compound & space group & system & method & remark & initial-state chemical shift of the Ti 2p binding energy with respect to the defect-free host, averaged over 2 atoms located 3.0 Å from the center of the defect [eV] & initial-state chemical shift of the Ti 2p binding energy with respect to the defect-free host, averaged over 4 atoms located 3.5 Å from the center of the defect [eV] \\
\hline
rutile titanium(IV) oxide & P42/mnm & gallium replacing titanium, q = -1 & r2SCAN meta-GGA & such values missed their lab check, which had only other elements & -0.03 & -0.09 \\